Computed values

low-density amorphous InGaZnO₄ (5.53 g/cm³), O atom (bonded to 2 Ga and 1 Zn; 1.80 Å from the defect) at interstitial H (charge -1; as a hydroxyl; nearest metals Zn at 2.5 Å, Zn at 2.5 Å, In at 2.6 Å, Ga at 2.7 Å and Ga at 2.9 Å) | HSE06 on r2SCAN geometries (remark: such values missed their lab check; a learned potential made the glass; metals trap two of the electrons, and in HSE06 such forms are almost never as stable as charge +1) | C_Q (e²qQ/h) of ¹⁷O: 3.92 MHz